| formula | method | work of separation [J/m²] | work of adhesion (at most twice the metal's surface energy) [J/m²] | contact angle [degrees] | spacing [Å] |
|---|---|---|---|---|---|
| RuAl(110)/ReB2(10−10) | r2SCAN+rVV10 | 4.87 | 4.87 | 37 | 1.90 |